Computed values

| Formula | Space group | Theory | Result |
|---|---|---|---|
| Ni3Sb | No. 139 | DFT-r2SCAN | shear modulus G 80 GPa |
| orthorhombic LuCrO3 | - | r2SCAN+U | shear modulus G 108 GPa; E-modulus 278 GPa |
| zinc-blende SnGe | - | DFT-r2SCAN | shear modulus G 36 GPa; E-modulus 89 GPa |
| PaAu2Sn | I4/mmm | DFT-r2SCAN | shear modulus G 20 GPa; E-modulus 56 GPa |
| Ba2Cu3 | No. 166 | r2SCAN+rVV10 | shear modulus G 10 GPa; E-modulus 28 GPa |
| Ta2O3F3 | No. 15 | DFT-r2SCAN | shear modulus G 68 GPa; E-modulus 180 GPa |
| ZrV2O7 | No. 15 | DFT-r2SCAN | shear modulus G 15 GPa; E-modulus 39 GPa |
| Nb12SnGe3 | R-3c | DFT-r2SCAN | shear modulus G 50 GPa; E-modulus 138 GPa |
| gamma′-V2O5 | No. 62 | r2SCAN+U | shear modulus G 21 GPa; E-modulus 52 GPa |
| Tl3AsTe3 | No. 198 | r2SCAN+rVV10 | shear modulus G 8 GPa; E-modulus 22 GPa |
| Mn2SbTe | No. 187 | DFT-r2SCAN | shear modulus G 21 GPa; E-modulus 55 GPa |
| Sc4Hf2TaWOs8 | No. 123 | DFT-r2SCAN | shear modulus G 127 GPa; E-modulus 322 GPa |